First-principles data

Task: estimate the binary-encounter-Bethe (BEB) theory on G0W0 levels//ωB97X-D3(BJ) result for gaseous CrS3 (name: chromium trisulfide) (remark: not checked against measurements; spin-contaminated).
Answer: total electron-impact ionization cross section Q_ion(70 eV) 14.8 Å², total electron-impact ionization cross section Q_ion(100 eV) 14.2 Å², total electron-impact ionization cross section Q_ion(200 eV) 11.0 Å², total electron-impact ionization cross section Q_ion(500 eV) 6.41 Å² and total electron-impact ionization cross section Q_ion(1000 eV) 3.87 Å²

Q: What does binary-encounter-Bethe (BEB) theory on G0W0 levels//ωB97X-D3(BJ) give for gaseous GeI4 (name: germanium tetraiodide) (remark: not checked against measurements)?
A: The total electron-impact ionization cross section Q_ion(70 eV) is 24.8 Å², the total electron-impact ionization cross section Q_ion(100 eV) is 22.4 Å², the total electron-impact ionization cross section Q_ion(200 eV) is 16.0 Å², the total electron-impact ionization cross section Q_ion(500 eV) is 8.68 Å² and the total electron-impact ionization cross section Q_ion(1000 eV) is 5.09 Å².

Task: estimate the binary-encounter-Bethe (BEB) theory on G0W0 levels//ωB97X-D3(BJ) result for gaseous Si(allyl)Me3 (name: (allyl)trimethylsilane) (remark: not checked against measurements).
Answer: total electron-impact ionization cross section Q_ion(70 eV) 21.4 Å², total electron-impact ionization cross section Q_ion(100 eV) 20.5 Å², total electron-impact ionization cross section Q_ion(200 eV) 15.9 Å², total electron-impact ionization cross section Q_ion(500 eV) 9.13 Å² and total electron-impact ionization cross section Q_ion(1000 eV) 5.48 Å²

Task: estimate the binary-encounter-Bethe (BEB) theory on G0W0 levels//ωB97X-D3(BJ) result for gaseous SiH3SiH (name: silylsilylene) (remark: not checked against measurements).
Answer: total electron-impact ionization cross section Q_ion(70 eV) 9.30 Å², total electron-impact ionization cross section Q_ion(100 eV) 8.42 Å², total electron-impact ionization cross section Q_ion(200 eV) 6.02 Å², total electron-impact ionization cross section Q_ion(500 eV) 3.26 Å² and total electron-impact ionization cross section Q_ion(1000 eV) 1.91 Å²

Q: What does binary-encounter-Bethe (BEB) theory on G0W0 levels//ωB97X-D3(BJ) give for gaseous MgPhCl (name: chloro(phenyl)magnesium) (remark: not checked against measurements)?
A: The total electron-impact ionization cross section Q_ion(70 eV) is 20.6 Å², the total electron-impact ionization cross section Q_ion(100 eV) is 19.6 Å², the total electron-impact ionization cross section Q_ion(200 eV) is 15.1 Å², the total electron-impact ionization cross section Q_ion(500 eV) is 8.63 Å² and the total electron-impact ionization cross section Q_ion(1000 eV) is 5.18 Å².

Task: estimate the binary-encounter-Bethe (BEB) theory on G0W0 levels//ωB97X-D3(BJ) result for gaseous NI3 (name: nitrogen triiodide) (remark: not checked against measurements).
Answer: total electron-impact ionization cross section Q_ion(70 eV) 18.1 Å², total electron-impact ionization cross section Q_ion(100 eV) 16.7 Å², total electron-impact ionization cross section Q_ion(200 eV) 12.2 Å², total electron-impact ionization cross section Q_ion(500 eV) 6.73 Å² and total electron-impact ionization cross section Q_ion(1000 eV) 3.97 Å²

Q: What does binary-encounter-Bethe (BEB) theory on G0W0 levels//ωB97X-D3(BJ) give for gaseous Te(iPr)F (name: fluoro(isopropyl)tellurium) (remark: not checked against measurements)?
A: The total electron-impact ionization cross section Q_ion(70 eV) is 14.8 Å², the total electron-impact ionization cross section Q_ion(100 eV) is 14.3 Å², the total electron-impact ionization cross section Q_ion(200 eV) is 11.3 Å², the total electron-impact ionization cross section Q_ion(500 eV) is 6.60 Å² and the total electron-impact ionization cross section Q_ion(1000 eV) is 4.00 Å².

Task: estimate the binary-encounter-Bethe (BEB) theory on G0W0 levels//ωB97X-D3(BJ) result for gaseous InF(NH2) (name: amidofluoroindium) (remark: not checked against measurements).
Answer: total electron-impact ionization cross section Q_ion(70 eV) 8.24 Å², total electron-impact ionization cross section Q_ion(100 eV) 8.37 Å², total electron-impact ionization cross section Q_ion(200 eV) 7.21 Å², total electron-impact ionization cross section Q_ion(500 eV) 4.59 Å² and total electron-impact ionization cross section Q_ion(1000 eV) 2.89 Å²

Q: What does binary-encounter-Bethe (BEB) theory on G0W0 levels//ωB97X-D3(BJ) give for gaseous SeF2 (name: selenium difluoride) (remark: not checked against measurements)?
A: The total electron-impact ionization cross section Q_ion(70 eV) is 5.80 Å², the total electron-impact ionization cross section Q_ion(100 eV) is 5.94 Å², the total electron-impact ionization cross section Q_ion(200 eV) is 5.11 Å², the total electron-impact ionization cross section Q_ion(500 eV) is 3.22 Å² and the total electron-impact ionization cross section Q_ion(1000 eV) is 2.01 Å².

Q: What does binary-encounter-Bethe (BEB) theory on G0W0 levels//ωB97X-D3(BJ) give for gaseous SiHCl2 (name: dichlorosilyl radical) (remark: not checked against measurements)?
A: The total electron-impact ionization cross section Q_ion(70 eV) is 10.4 Å², the total electron-impact ionization cross section Q_ion(100 eV) is 9.79 Å², the total electron-impact ionization cross section Q_ion(200 eV) is 7.40 Å², the total electron-impact ionization cross section Q_ion(500 eV) is 4.16 Å² and the total electron-impact ionization cross section Q_ion(1000 eV) is 2.48 Å².

Task: estimate the binary-encounter-Bethe (BEB) theory on G0W0 levels//ωB97X-D3(BJ) result for gaseous SnH3(SH) (name: trihydrido(sulfanyl)tin) (remark: not checked against measurements).
Answer: total electron-impact ionization cross section Q_ion(70 eV) 9.67 Å², total electron-impact ionization cross section Q_ion(100 eV) 8.87 Å², total electron-impact ionization cross section Q_ion(200 eV) 6.46 Å², total electron-impact ionization cross section Q_ion(500 eV) 3.54 Å² and total electron-impact ionization cross section Q_ion(1000 eV) 2.08 Å²

Q: What does binary-encounter-Bethe (BEB) theory on G0W0 levels//ωB97X-D3(BJ) give for gaseous InH2(NH2) (name: amidodihydridoindium) (remark: not checked against measurements)?
A: The total electron-impact ionization cross section Q_ion(70 eV) is 8.21 Å², the total electron-impact ionization cross section Q_ion(100 eV) is 8.04 Å², the total electron-impact ionization cross section Q_ion(200 eV) is 6.57 Å², the total electron-impact ionization cross section Q_ion(500 eV) is 4.03 Å² and the total electron-impact ionization cross section Q_ion(1000 eV) is 2.50 Å².